Calculated properties

TiZrSrBaO₆ (F4̄3m, no. 216) by GGA-PBE (remark: doubtful: the cell and its end members may not have kept one structure) => energy of mixing from Ba2ZrTiO6 and Sr2ZrTiO6 in the Fm-3m structure 4.922 meV/atom
W₂As₂IBr (Pm, no. 6) by r2SCAN+D3(BJ) => density of states within about 0.4 eV of the Fermi level 0.443 states/eV per atom, energy of mixing from WAsI and WAsBr in the Pm structure 17.10 meV/atom
ZrHfSi₂O₈ (Pm, no. 6), V_Si⁰ defect (site 2 of 2), 24-atom supercell by HSE => calculated widest gap near the Fermi level 2.665 eV, calculated gap between filled and empty levels 0.482 eV, net spin moment of the cell 4 μB, largest spin moment on one atom 1.192 μB
SnZnO₃ (R32, no. 155), V_Sn⁰ defect, 40-atom supercell by TPSS => calculated widest gap near the Fermi level 1.327 eV, calculated gap between filled and empty levels 0.000 eV; vs experimental value: SnZnO3 (phase not stated): band gap 3.5 eV (1e+20 carriers per cm³)
In4GaSb3P2 (Imm2) by GGA-PBEsol => energy of mixing from In4GaP5 and In4GaSb5 in the Imm2 structure 23.48 meV/atom
Al₂AsSb (P3m1, no. 156), Te_As defect, site fraction 1/9 by GGA-PBE (remark: doubtful) => net spin moment of the cell 0.456 μB, largest spin moment on one atom 0.011 μB
CuAlHfTiO6 (R3) by GGA-PBE => formation energy -2.59 eV per atom
Cd2ZnSe3 (I-4m2) by GGA-PBEsol (remark: doubtful: it includes the strain energy of another functional's geometry) => formation energy -0.57 eV per atom
RuNiCo₂Si₈ (P4/mmm, no. 123) by GGA-PBEsol (remark: doubtful: it includes the strain energy of another functional's geometry) => formation energy -0.46 eV per atom
rock-salt TiN (Fm-3m) by r²SCAN => density of states within about 0.2 eV of the Fermi level 0.413 states/eV per atom, mean Fermi velocity 7.244 10⁵ m/s
GeSiO₄ (Pmn2₁, no. 31), (100) facet, 8.3 Å thin film by PBE+D3(BJ) => ionization energy 6.66 eV
YCI (C2/m, no. 12), isolated sheet, number of layers: 2 by r²SCAN => density of states within about 0.2 eV of the Fermi level 0.297 states/eV per atom
BiSnCuAu (P3m1, no. 156), (112̄0) facet, 4.4 Å thin film by DFT-LDA => density of states within about 0.2 eV of the Fermi level 0.350 states/eV per atom
Al₄CuRu (P4/nmm, no. 129), Mn_Ru defect, site fraction 1/4 by AM05 (remark: doubtful: it includes the strain energy of another functional's geometry) => substitution energy 1.46 eV
ilmenite-type MgSiO₃, (101̄1) facet, 15.6 Å thin film by GGA-PBE => electron affinity 1.97 eV
NaBi (P4/mmm) by PET-OMAD-S (machine-learned potential) => volume 27.8 Å³ per atom
cubic BiNa₃, (110) facet, 16.1 Å thin film by DFT-LDA (remark: doubtful: it includes the strain energy of another functional's geometry) => surface energy 0.46 J/m²
SnSi₃ (Fmm2, no. 42) by GGA-PBE => calculated gap between filled and empty levels 0.112 eV
Mg₄S₃Te (P3m1, no. 156), I_Te defect, site fraction 1/4 by GGA-PBEsol (remark: doubtful: the moment doesn't fit the electron count, so bands are partly filled on this k-mesh) => net spin moment of the cell 0.895 μB, largest spin moment on one atom 0.018 μB
layered MoLiO₂ (R3̄m, no. 166) by GGA-PBEsol => density of states within about 0.2 eV of the Fermi level 0.248 states/eV per atom, mean Fermi velocity 6.763 10⁵ m/s
WSSe (P3̄m1, no. 164), isolated sheet, number of layers: 4 by vdW-DF-cx => electron affinity 3.75 eV
Pd7Se2 (P21/c), (010) surface, 5.3 Å film by GGA-PBEsol => density of states within about 0.2 eV of the Fermi level 0.902 states/eV per atom
Y₂CH₂ (P3̄m1, no. 164), (112̄0) facet, 5.4 Å thin film by GGA-PBEsol => surface energy 1.74 J/m²
NbTi₃N₄ (I4/mmm, no. 139) by GGA-PBE => formation energy -1.57 eV per atom